Within r2SCAN meta-GGA, the Mn-B pair (Mn on Cu's site and interstitial B) in Cu (space group Fm-3m) (108-site supercell, 2.06 Å apart, sharing 4 host neighbours, B beside 5 Cu) is found to have a shortest B-Cu distance of 1.91 Å.